Calculated properties

| Formula | Symmetry | System | Theory | Remark | low-frequency dielectric constant | measured |
|---|---|---|---|---|---|---|
| CaZn2Al2Se6 | P1 | - | GGA-PBEsol | - | 9.8 | - |
| Na2ZnSnSeS3 | Cm | - | GGA-PBEsol | doubtful | 7.8 | - |
| ordered In0.4Sc0.6N | R3m | on the lattice of Ga2Sc3N5 | GGA-PBEsol | - | 11.3 | - |
| ScBa2TaO6 | Amm2 | - | GGA-PBEsol | doubtful: two programs disagree under PBEsol | 59.7 | - |
| ordered Cs0.5Rb0.5LaO2 | P-6m2 | +1.5% biaxial strain in the (0001) plane | GGA-PBEsol | - | 21.5 | - |
| CdIn2SiO6 | R3 | +1.5% biaxial strain in the (0001) plane | GGA-PBEsol | - | 15.7 | - |
| BaRaSe2 | Pmmm | 3 + 3 superlattice | r²SCAN | - | 12.5 | - |
| Cu2CdHfSe2Te2 | Fmm2 | +1% biaxial strain in the (001) plane | r²SCAN | doubtful | 12.1 | - |
| vacancy-ordered double perovskite cesium hexabromozirconate | - | on the lattice of Rb2ZrBr6 | GGA-PBEsol | - | 7.3 | - |
| CsCuS | Cmcm | - | r²SCAN | - | 7.2 | - |
| ordered Ag2ZnSiSe1.5S2.5 | P1 | - | GGA-PBEsol | - | 10.0 | - |
| ordered Ba2MgSb1.5As0.5 | Cm | - | GGA-PBEsol | doubtful | 17.2 | - |
| α-calcium difluoride | - | +1% uniaxial strain along [110] | r²SCAN | - | 7.3 | unstrained CaF2 (Fm-3m): static permittivity 6.7 |
| AgVF6 | C2/m | -1% uniaxial strain along [010] | GGA-PBEsol | doubtful | 8.0 | - |
| BaBeSbH | P3m1 | - | r²SCAN | - | 13.6 | - |
| Na2LiAg3C6 | R32 | +2.25% uniaxial strain along [11-20], other dimensions held | r²SCAN | - | 5.0 | - |